First-principles data

Crystal & System & Method & Remark & Core-level In 3d binding-energy shift (relative to its element's mean in the defect-free film) [eV] \\
\hline
amorphous InGaZnO4 & In atom (with a share of the trapped electrons; neighbours O at 2.08, 2.19, 2.27 and 2.47 Å; nearest metal In at 2.82 Å; 1.87 Å from the defect) at an O vacancy (charge 0; the missing O was bonded to 3 In and 1 Ga; nearest metals In at 1.9 Å, In at 2.0 Å, In at 2.5 Å, Ga at 2.5 Å and Ga at 2.9 Å) & LAK ΔSCF on r2SCAN geometries & not checked against measurements; a learned potential made the glass & -0.48 \\